Calculated properties

LAK on r2SCAN geometries gives a Zn atom (bonded to 4 O; 2.67 Å from the defect) at an O vacancy (charge +2; the missing O was bonded to 1 Ga and 3 Zn; nearest metals Zn at 2.1 Å, Zn at 2.6 Å, Zn at 2.7 Å, Ga at 2.9 Å and In at 3.5 Å) in a-InGaZnO4 (remark: such values missed their lab check; a learned potential made the glass) a quadrupole coupling C_Q of ⁶⁷Zn of -21.1 MHz.